Task: estimate the PBE result for beta-Mg3As2 (P-3m1) (+2% equibiaxial strain in (10-10)).
Answer: directionally averaged hole effective mass (harmonic mean) 0.160 m_e, E_strain 3.788 meV atom⁻¹ and mean in-plane normal stress in the tension-positive convention 1.470 GPa